crystal; case; functional; remark; result
(-111)-oriented monoclinic ZrO2 after surface hydroxylation (4.5 × 10¹⁴ OH/cm² in bridging sites); "N atom (bonded to 2 H and C, and to Zr of the surface; donating an H bond to O) of intact adsorbed aniline, at a coverage of 0.75/nm²"; PBEsol ΔSCF on r2SCAN+rVV10 geometries; "not checked against measurements; a bond of the surface opens"; core-level N 1s binding-energy shift (relative to N bonded to 2 H and C in gaseous aniline) -0.91 eV
SiCl2F adsorbed on Si/Ti-terminated C54-TiSi2(131) (axes a < b < c); -; rev-vdW-DF2; "this method missed its lab check; some starts fell apart, so it may be short-lived"; formation energy (against HF(g), SiH4(g), HCl(g) and H2(g)) -4.84 eV
Ti(CH3)2Cp2 adsorbed on Si-terminated TiSi(210) (axes b < c < a); -; optB88-vdW//rev-vdW-DF2; the same calculation in rev-vdW-DF2 missed its lab check; "adsorption energy (negative if bound) -1.18 eV; formation energy (against Ti(s), CH4(g) and H2(g)) 10.10 eV"
bond-cleaving attack of water, assisted by F⁻, on the Si–N bond of the Si3N4 cluster model Si(NH2)2(OH)-NHSiH3 in the aqueous phase; 3 extra explicit H2O, [etchant] = 1 M, associative pathway; PBE0-D3(BJ)/SMD//B3LYP-D4; this method missed its lab check; "Gibbs energy of the reactant complex relative to the separated reactants (25 °C) 10.0 kJ/mol; Gibbs energy of the first transition state relative to the separated reactants (Si-O forms, 25 °C) 76.3 kJ/mol; Gibbs energy of the first intermediate relative to the separated reactants (adduct, 25 °C) 59.1 kJ/mol; Gibbs energy of the second transition state relative to the separated reactants (2 H transfers, 25 °C) 56.4 kJ/mol; Gibbs energy of the second intermediate relative to the separated reactants (adduct, 25 °C) 2.1 kJ/mol; Gibbs energy of the third intermediate relative to the separated reactants (adduct, 25 °C) 50.7 kJ/mol"
initially adsorbate-free Cu(100) slab with Cl added at an areal density of 3.9 nm⁻²; recoil ejection of Cl from the surface, Cl knocked outward at 0° to the surface normal, no atom higher, 4 Cl-Cu bonds to the substrate, 1.01 nm² supercell at 0 K; DFT (r2SCAN); this method missed its lab check on differences between elements' cohesive energies; frozen-atom removal energy (to take neutral Cl far away with every atom frozen) 3.51 eV
gaseous CuS; name: copper monosulfide; CCSD(T)//ωB97X-D3(BJ); not checked against measurements; "vertical ionization energy 8.56 eV; adiabatic ionization energy 8.57 eV; vertical electron affinity 2.04 eV; adiabatic electron affinity 2.06 eV; anion vertical detachment energy 2.05 eV"
bimolecular gas-phase exchange ScCl3 + SiH2I2 → ScCl2I + SiH2ClI; -; PW6B95-D3(BJ)//ωB97X-D3(BJ); not checked against measurements; activation enthalpy at 298 K (from separated reactants, singlet path) 3.3 kJ/mol
W/o-Hf0.5Zr0.5O2/W stack in short circuit ((001)-oriented Pca2_1 film, (110)-oriented metal); 8 cation planes thick, ordered alloy, bcc W strained to fit the film, abrupt single-domain model, polarization counted from cubic fluorite, with Ta in place of all the outermost cations and 1/2 O added for each outermost cation at its top interface, polarized toward the top interface; TASK on r2SCAN+rVV10 geometries; not checked against measurements; out-of-plane electric field in the film (negative if it opposes the polarization) -2.0 MV/cm